Task: estimate the BLYP result for a 2D form of Al4TeSeS2.
Answer: reciprocal of the direction-averaged inverse hole effective mass 0.287 m0

Q: What does DFT-PBEsol give for wurtzite silicon carbide (+2.4% [1-100] uniaxial strain)?
A: The cell length a is 3.130 angstrom, the unit-cell parameter c is 5.040 angstrom, the crystal density is 3.160 g cm⁻³, the average distance from each atom to its closest neighbor is 1.893 angstrom, the shortest bond length from C to its first coordination sphere is 1.893 angstrom and the longest C–neighbour distance in the first coordination sphere is 1.910 angstrom.
Measurements on unstrained SiC (2H wurtzite, P63mc) find a density of 3.2 g/cm³ (single crystal, X-ray density, X-ray diffraction). Measurements on unstrained SiC (wurtzite, P63mc) find a = 3.076, c = 5.048 Å (298 K).